AlH2(Me-amd) on Cu(111), Me-amd: N,N'-dimethylacetamidinate; rev-vdW-DF2 (remark: some starts fell apart, so it may be short-lived); ΔE_ZPE,ads 0.04 eV; Bader charge on the adsorbate (net) 0.19 e; work function change upon adsorption at one adsorbate per 0.9 nm² -1.27 eV; highest-frequency harmonic mode of the adsorbate 3080 cm^-1
Al(CH2CHCH2)(C2H5)2 surface species on a NiAl(100) slab with aluminum termination; rev-vdW-DF2 (remark: some starts fell apart, so it may be short-lived); ΔE_ZPE,ads -0.05 eV; work function change upon adsorption at one adsorbate per 1.0 nm² -0.11 eV; highest-frequency harmonic mode of the adsorbate 2976 cm^-1
CH3F adsorbed on Si-terminated HfSi(210) (axes b < c < a); rev-vdW-DF2; ΔE_ZPE,ads 0.04 eV; Bader charge on the adsorbate (net) -0.04 e; work function change upon adsorption at one adsorbate per 1.07 nm² -0.69 eV; highest-frequency harmonic mode of the adsorbate 3081 cm^-1
HI adsorbed on Al-terminated Ni2Al3(10-11); rev-vdW-DF2 (remark: some starts fell apart, so it may be short-lived); ΔE_ZPE,ads 0.01 eV; Bader charge on the adsorbate (net) -0.21 e; work function change upon adsorption at one adsorbate per 1.21 nm² -0.09 eV; highest-frequency harmonic mode of the adsorbate 1661 cm^-1
SiCl3F* on Si/Ti-terminated Ti5Si3(0001); rev-vdW-DF2 (remark: the program warned about an electronic state); ΔE_ZPE,ads -0.01 eV; Bader charge on the adsorbate (net) -1.27 e; work function change upon adsorption at one adsorbate per 1.44 nm² 0.47 eV; highest-frequency harmonic mode of the adsorbate 815 cm^-1
CH2CCHNCH2 adsorbed on Al/Cu-terminated θ-CuAl2(101); rev-vdW-DF2; ΔE_ZPE,ads 0.04 eV; Bader charge on the adsorbate (net) -2.44 e; work function change upon adsorption at one adsorbate per 1.41 nm² -0.27 eV; highest-frequency harmonic mode of the adsorbate 2985 cm^-1
CH3CHCH2 on the (001) face of Al/Cu-terminated η2-CuAl in the b < c < a setting; rev-vdW-DF2; ΔE_ZPE,ads 0.01 eV; Bader charge on the adsorbate (net) -1.32 e; work function change upon adsorption at one adsorbate per 1.23 nm² 0.21 eV; highest-frequency harmonic mode of the adsorbate 2969 cm^-1
adsorbed CH3I on Sc–Si-terminated ScSi(010) (lattice constants ordered c < a < b); rev-vdW-DF2; ΔE_ZPE,ads -0.01 eV; Bader charge on the adsorbate (net) -0.27 e; work function change upon adsorption at one adsorbate per 1.16 nm² -0.16 eV; highest-frequency harmonic mode of the adsorbate 3105 cm^-1
Ir(100) with adsorbed IrO3; rev-vdW-DF2 (remark: some starts fell apart, so it may be short-lived); ΔE_ZPE,ads 0.04 eV; Bader charge on the adsorbate (net) -1.17 e; work function change upon adsorption at one adsorbate per 1.19 nm² 0.17 eV; highest-frequency harmonic mode of the adsorbate 621 cm^-1